Calculations on hexagonal niobium disilicide (NbSi2) (P6222) with RPBE on rescaled r²SCAN geometries yield an E_f of -0.5 eV/atom. Experimentally, it has a formation enthalpy of -138.1 kJ/mol (hexagonal, 298 K).